Calculated properties

Q: What does PBEsol+D3(BJ) give for α-carbon tetrafluoride (at 4 GPa) (remark: doubtful)?
A: The harmonic mean of the directional hole effective masses is 7.061 m_e.

Q: What does PBEsol+D3(BJ) give for ordered Mg0.5Cd0.5S in P3m1 (biaxial ε_∥ = -1%, (10-10) plane)?
A: The harmonic mean of the directional hole effective masses is 0.507 m_e.

Task: estimate the DFT (PBEsol) result for strontium metatantalate in C2/m (biaxial ε_∥ = +1.5%, (100) plane).
Answer: harmonic mean of the directional hole effective masses 1.197 m_e, strain-induced change in total energy 3.624 meV atom⁻¹ and avg. in-plane stress (+ = tension) 2.839 GPa

Task: estimate the r2SCAN+D3(BJ) result for C18H14O2Se2 in P-1 (remark: doubtful).
Answer: harmonic mean of the directional hole effective masses 1.492 m_e

Q: What does DFT (PBEsol) give for LiAuH2S2 in Pm (at 9 GPa)?
A: The harmonic mean of the directional hole effective masses is 0.290 m_e.

Q: What does DFT (LDA) give for C17H15AsO4 in P1 (remark: doubtful)?
A: The harmonic mean of the directional hole effective masses is 3.117 m_e.

Q: What does hybrid DFT (HSE06) give for BaBiPO6 in P312 (remark: doubtful)?
A: The harmonic mean of the directional hole effective masses is 5.602 m_e.

Q: What does DFT (PBEsol) give for AuAlSTe in I212121 (remark: doubtful: the gap is so narrow that the bands may be inverted)?
A: The harmonic mean of the directional hole effective masses is 0.149 m_e.

Task: estimate the AK13 result for TeOI2 in Pmmn.
Answer: harmonic mean of the directional hole effective masses 1.171 m_e

Q: What does PBEsol+D3(BJ) give for In2O3 in C2/m?
A: The harmonic mean of the directional hole effective masses is 1.208 m_e.

Task: estimate the PBEsol+D3(BJ) result for ordered K0.5Na0.5SrCl3 in R3 (uniaxially strained by +2.25% along [11-20], zero transverse strain) (remark: doubtful).
Answer: harmonic mean of the directional hole effective masses 1.808 m_e

Q: What does DFT (LDA) give for Sc2GeSe4 in Fd-3m?
A: The harmonic mean of the directional hole effective masses is 0.343 m_e.

Q: What does mBJ give for Ga2AlP3 in Cm (+2% biaxial (010) strain at constant perpendicular cell length)?
A: The harmonic mean of the directional hole effective masses is 0.380 m_e.

Task: estimate the WC result for BeMg3SeTe3 in Amm2.
Answer: harmonic mean of the directional hole effective masses 0.389 m_e

Task: estimate the DFT (r2SCAN) result for KZnAs in P63/mmc.
Answer: harmonic mean of the directional hole effective masses 0.137 m_e

Task: estimate the DFT (r2SCAN) result for α-Si3N4 in P31c (+3.6% shear strain between [0001] and [11-20]) (remark: doubtful).
Answer: harmonic mean of the directional hole effective masses 1.366 m_e

Q: What does GLLB-SC give for a freestanding sheet of ordered GaSe0.5S0.5?
A: The harmonic mean of the directional hole effective masses is 3.103 m_e.

Q: What does DFT (PBEsol) give for ordered H3In0.5Ga0.5NF3 in Cm (+2% biaxial (001) strain at constant perpendicular cell length) (remark: doubtful)?
A: The harmonic mean of the directional hole effective masses is 4.405 m_e.

Task: estimate the DFT (r2SCAN) result for KAg3ZrSe2S2 in Cmm2.
Answer: harmonic mean of the directional hole effective masses 0.914 m_e

Q: What does DFT (PBEsol) give for ZnSnP2 in Aem2 (remark: doubtful)?
A: The harmonic mean of the directional hole effective masses is 0.139 m_e.

Task: estimate the DFT (PBEsol) result for Cu2MnZrS4 in Fmm2.
Answer: harmonic mean of the directional hole effective masses 1.004 m_e, G_VRH 11.79 GPa, Young's modulus (Voigt–Reuss–Hill average) 33.69 GPa, largest local magnetic moment (spin contribution) 3.900 μ_B, Poisson's ratio (Voigt–Reuss–Hill average) 0.429 and polycrystalline longitudinal sound velocity 4.696 km s⁻¹

Q: What does vdW-DF-cx give for YLuTa2N4O2 in Fmm2?
A: The harmonic mean of the directional hole effective masses is 0.314 m_e.

Q: What does vdW-DF give for Zn3SSeTe in Imm2 (+3% strain applied along the [010] axis)?
A: The harmonic mean of the directional hole effective masses is 0.279 m_e.

Task: estimate the HSEsol result for KRuAlH6 in P312 (remark: doubtful).
Answer: harmonic mean of the directional hole effective masses 2.550 m_e